Simulation summary

Q: What does HISS give for the (100) surface plane of Ga<sub>5</sub>NPAs<sub>3</sub> (Imm2) (7.6 Å slab)?
A: The calculated smallest direct gap is 1.239 eV.

Q: What does LDA give for the (11-20) surface plane of Cs<sub>2</sub>K<sub>2</sub>CdP<sub>2</sub> (R-3m) (14.4 Å slab)?
A: The calculated smallest direct gap is 0.305 eV.

Q: What does BEEF-vdW give for the (100) surface plane of silver indium sulfide (AgInS<sub>2</sub>) (Pmn2<sub>1</sub>) (6.2 Å slab)?
A: The calculated smallest direct gap is 1.343 eV.
As measured, bulk AgInS2 (tetragonal chalcopyrite, I-42d) has a band gap of 1.87 eV.

Q: What does r²SCAN give for the (100) surface plane of CdHg<sub>2</sub>S<sub>3</sub> (I-4m2) (4.1 Å slab)?
A: The calculated smallest direct gap is 1.685 eV.